First-principles data

With rev-vdW-DF2, we obtain for CHNH<sub>2</sub>* → NH<sub>2</sub>* + CH* on Si-terminated TaSi<sub>2</sub>(10-12) (remark: not checked against measurements; the surface itself rearranges) a reaction energy for separately adsorbed reactants and products of -1.30 eV.
Calculations on an O atom (bonded to 1 In, 1 Ga and 1 Zn; 3.79 Å from the defect) at interstitial H (charge +1; as a hydroxyl; nearest metals Ga at 2.4 Å, Zn at 2.5 Å, Ga at 2.7 Å, Ga at 3.4 Å and Zn at 3.5 Å) in low-density a-InGaZnO<sub>4</sub> (ρ = 5.24 g/cm³) with LAK on r2SCAN geometries (remark: such values missed their lab check; a learned potential made the glass) yield a ¹⁷O QCC (C_Q) of 5.31 MHz.
With RPBE//rev-vdW-DF2, we obtain for the surface reaction SiClF<sub>2</sub>* → SiF<sub>2</sub>* + Cl* on the Si-terminated MnP-type RhSi(011) surface (axes b < a < c) (remark: not checked against measurements) a reaction energy for separately adsorbed reactants and products of -0.52 eV.
Calculations on RuO4 adsorbed on a full inhibitor layer of aniline (bound by aniline → C6H6N* + ½ H2; 1.9 per nm²), less one molecule per cell, on bare Ru(0001) (1.57 nm² cell) with r2SCAN+rVV10 yield a shortest distance from the molecule's O to the surface's Ru of 1.95 angstrom, a height of the precursor Ru atom above the topmost heavy atom of the undisturbed layer of 0.6 angstrom and a net molecular charge in the adsorbed state (Bader partitioning) of -1.47 e.
Calculations on the dipolar dissociation (DD) channel e⁻ + HfCl<sub>2</sub> → Cl⁻ + [HfCl]⁺ + e⁻ (gas phase) with B2GP-PLYP-D3(BJ)//ωB97X-D3(BJ) (remark: not checked against measurements; spin-contaminated) yield a 0 K thermochemical limit for the reaction of 8.71 eV.
With r2SCAN + Boltzmann transport with electron-phonon scattering, we obtain for Cu3Au-type TaIr<sub>3</sub> (remark: this method missed its lab check on Hall coefficients for a constant mean free path) an ordinary low-field Hall coefficient R<sub>H</sub> at 295 K (negative for electrons) of 5.11 ×10⁻¹⁰ m³/C and a μ<sub>Hall</sub> (T = 295 K, e-ph scattering only) of 66 cm² V⁻¹ s⁻¹.
Calculations on the Σ41 (443)[1-10] symmetric tilt grain boundary in fcc Al with PBEsol (remark: the same calculation in r2SCAN missed its lab check) yield a grain-boundary energy, γ<sub>GB</sub> of 0.422 J m⁻².
With harmonic transition-state theory on optB88-vdW//rev-vdW-DF2, we obtain for the surface reaction SiH<sub>2</sub>OC(CF<sub>3</sub>)(CHC(CF<sub>3</sub>)(O))(ads) → hfac(ads) + SiH<sub>2</sub>(ads) on Ir(111) (hfac: hexafluoroacetylacetonate) (remark: the same calculation in rev-vdW-DF2 missed its lab check on barriers; further bonds break past the saddle) a log10 k<sub>b</sub> (s⁻¹ per site, unit coverages) at 300 °C of 9.3.
Calculations on a V<sub>O</sub> center in monoclinic ordered Hf<sub>0.5</sub>Zr<sub>0.5</sub>O<sub>2</sub> (Pc, No. 7) (polar orthorhombic phase, Hf and Zr in alternate (001) planes, charge +1, spin 1/2, on the O site with 1 Hf and 2 Zr at a mean 2.11 Å, about C1 symmetry, nucleus: Zr with 6 O at 2.01 to 2.25 Å, 3.94 Å from the atom with the most spin) with DD-PBE0 on HSE06 geometries (remark: the isotropic part is numerically unsure by about 3 MHz; the isotropic part lacks core polarization) yield a ⁹¹Zr Fermi contact term A<sub>iso</sub> of -27.7 MHz.
With ωB97M-V/SMD//B3LYP-D4 with 12 explicit outer waters plus a DLPNO-CCSD(T) correction found without them, we obtain for the aqueous equilibrium [Cd(H2O)7]²⁺ + H2PO4⁻ ⇌ [Cd(H2PO4)(H2O)5]⁺ + 2 H2O (ligand, in any protonation state: phosphate) (remark: the same calculation in ωB97M-V/SMD missed its lab check; the method's mean absolute error on like measurements is 2.3 log units) a log10 of the association constant at 25 °C of 3.1.
With transition-state theory on optB88-vdW//r2SCAN+rVV10, we obtain for the reaction Mo(CO)5* + H2 → Mo(CO)4(H2)* + CO on Cu2O(100) with 5.6 bridging OH per nm² (a model of copper's native oxide), carrying the product of Mo(CO)6 → Mo(CO)5* + CO (1.43 nm² supercell, gas pressure 10 Pa) (remark: not checked against measurements; a lower path may exist; the ligand could probably leave far faster unaided) a common logarithm of the forward reaction rate coefficient (per second, from the adsorbed state) at 250 °C of 1.2.
With r2SCAN + T-matrix and Boltzmann transport, we obtain for Ga on Ge's site in diamond-cubic Ge (Fd-3m) (charge -1, no free-carrier scattering, 1e20 defects/cm³) (remark: this method missed its lab check on dopants that give free carriers) a lattice thermal conductivity at 300 K with defect scattering from the mass difference only of 60.3 W/mK and a lattice thermal conductivity at 300 K with defect scattering from force-constant changes only of 56.7 W/mK.
Calculations on an extra O atom in amorphous Ta50Si20N30 (in one cell, at the most stable site, with nearby atoms Ta 1.98, Ta 2.08, Ta 2.18, Ta 2.33 Å away) with r2SCAN (remark: a learned potential made the glass) yield a Bader charge on O of -1.30 e, an approximate V̄_O per atom of 2.1 Å3 and a largest single-atom displacement in the host matrix (species: Ta) of 1.21 angstrom.
With r2SCAN+rVV10, we obtain for the etch step HF(g) → F (on 1 Mg) + H (on 1 O) (HF splitting its H-F bond, starting over Mg and O) on unpassivated MgO(100) surface (A<sub>cell</sub> = 1.41 nm²) a ZPE(product) − ZPE(separated reactants) of 0.08 eV.
Calculations on MoCl<sub>4</sub> on Mo/N-terminated β-Mo<sub>2</sub>N(001) with RPBE//rev-vdW-DF2 (remark: the same calculation in rev-vdW-DF2 missed its lab check on binding energies) yield a harmonic ΔG<sub>ads</sub> at 200 °C, 10 Pa of -2.31 eV, a harmonic ΔG<sub>ads</sub> at 300 °C, 10 Pa of -2.01 eV and a harmonic ΔG<sub>ads</sub> at 400 °C, 10 Pa of -1.72 eV.
Calculations on the reaction O-H* + MoOCl4 → O-MoCl4(OH)* on 4H-SiC(0001) with each outermost Si atom capped by a single OH (0.98 nm² supercell, gas pressure 10 Pa) with transition-state theory on optB88-vdW//r2SCAN+rVV10 (remark: r2SCAN+rVV10 missed its lab check on sticking probabilities; a lower path may exist; an electron probably moves on adsorption; on the hexagonally stacked one of this polytype's two terraces; the product can fall back, so it assumes a further step that takes 1 s; with estimated vibrations) yield a log10(r<sub>net</sub> / s⁻¹) per site at 150 °C, competing reactions neglected of -20.8, a log10(r<sub>net</sub> / s⁻¹) per site at 250 °C, competing reactions neglected of -19.6, a log10(r<sub>net</sub> / s⁻¹) per site at 350 °C, competing reactions neglected of -18.8 and a log10(r<sub>net</sub> / s⁻¹) per site at 450 °C, competing reactions neglected of -18.2.